{"compound": "CoSi2", "space_group": "Fm-3m, cubic", "system": "cleavage fracture on a (111) plane decorated with F_Si substitutional defects, fluorite-type structure, 2.05 F per nm² or 1 per 4 primitive cells of the plane, neutral cell, cut between atomic planes 1.53 Å apart, with Si outermost on both sides", "method": "RPBE on rescaled r2SCAN geometries", "remark": "not checked against measurements", "change in unrelaxed cleavage energy per F atom with respect to the pristine crystal [eV]": -1.64, "maximum traction under rigid separation (estimated at the r2SCAN peak-traction opening) [GPa]": 21.3, "relative change in maximum cleavage stress with respect to the pristine crystal, estimated at the separation where the r²SCAN traction peaks [%]": -15.4}